amorphous SiO$_2$ surface with OH at an areal density of 4.1 nm⁻², C atom (in C4H12NSi; bonded to 3 H and C; one of 2 alike) of the adsorbed product of the step O-H* + SiH2(NEt2)2 → O-SiH2(NEt2)* + HNEt2, θ = 0.69 nm⁻² by r2SCAN ΔSCF on r2SCAN+rVV10 geometries (remark: not checked against measurements; one small patch, and a learned potential made the glass; the surface is metastable, as it has a lower form; the product may have lower forms) → core-level C 1s binding-energy shift (relative to C bonded to 3 H and C in gaseous SiH2(NEt2)2) -0.03 eV, initial-state part of the C 1s shift (relative to C bonded to 3 H and C in gaseous SiH2(NEt2)2) 0.57 eV, final-state (screening) part of the C 1s shift (relative to C bonded to 3 H and C in gaseous SiH2(NEt2)2) -0.60 eV